First-principles data

crystal; space group; case; functional; remark; result; lab value
ZnInAlO4; Cmcm; (130) surface; r2SCAN meta-GGA; -; surface energy σ 1.4 J/m^2; -
Ta8Rh7InSr16O48; I4/m; -; r²SCANh; -; net magnetization 0.0 μB/atom; -
Sc5Si4; Pnma; -; r2SCAN meta-GGA; -; E_f -0.8 eV per atom; -
Al8Cu4Tb(111); I4/mmm; -; r2SCAN meta-GGA; -; surface energy σ 1.3 J/m^2; -
GeVO(PO4); P-1; -; r²SCAN+U; -; "mass per unit volume 3.91 g/cm3; ΔE vs. competing phases 45 meV atom⁻¹"; -
CoHfAs(013); Pnma; spin-paired calculation; r2SCAN meta-GGA; -; surface energy σ 1.8 J/m^2; -
CuIrO4; Cmmm; -; r2SCAN meta-GGA; the crystal is unstable; O2 release energy -0.66 eV per molecule; -
rhodium silicide; Pnma; -; r2SCAN meta-GGA; -; energy cost of the most favourable interchange of two atoms of different species 3.96 eV; -
In3Ni; P4_2/mnm; -; r²SCAN+rVV10; -; E_f -0.1 eV per atom; -
Ca4Li2Si4O13; P-1; -; r2SCAN meta-GGA; -; bulk elastic modulus 86 GPa; -
Ni2Ta; I4/mmm; -; r²SCAN+rVV10; -; computed E_gap 0.0 eV; -
Ti8Sc24N33; Fmm2; spin-paired calculation; r2SCAN meta-GGA; -; mean atomic volume 11 Å³/atom; -
tetragonal SrHfO3; I4/mcm; -; r2SCAN meta-GGA; -; E_f -3.6 eV per atom; SrHfO3 (monoclinic): formation enthalpy = -1827 kJ/mol, or -3.787 eV/atom
GaTa; P4/mmm; -; r2SCAN meta-GGA; -; E_f -0.1 eV per atom; -
calcium-ferrite-type CaGa2O4; -; -; HSE06 hybrid DFT; -; computed E_gap 5.2 eV; -
PaLa3O7; Cmcm; -; HSE06 hybrid DFT; -; computed E_gap 4.8 eV; -
Zr3Ba2S8; C2/m; -; HSE06 hybrid DFT; -; computed E_gap 2.4 eV; -
Ca2Zn5Ge3; Ibam; -; r²SCAN+rVV10; -; mean atomic volume 18 Å³/atom; -
Ga2Pt2Ba(110); P2_1/c; -; r2SCAN meta-GGA; on (110), next to Pt; E_ads(dissociated H2, adjacent fragments, r2SCAN) -0.60 eV; -
Tl3La7N2; Cmmm; neutral point defect V_N, at the N-rich extreme; r2SCAN meta-GGA; -; E_f 4.0 eV; -
copper antimony disulfide(102); Pnma; -; r2SCAN meta-GGA; -; surface energy σ 0.3 J/m^2; -
Ca7Ba6; C2/m; -; DFT (PBEsol); -; bulk elastic modulus 12 GPa; -
double perovskite WFeCa2O6; P2_1/c; -; r²SCAN+U; -; "mass per unit volume 5.85 g/cm3; ΔE vs. competing phases -13 meV atom⁻¹"; -
sodium yttrium pyrophosphate; P2_1/m; -; r2SCAN meta-GGA; -; E_f -2.9 eV per atom; -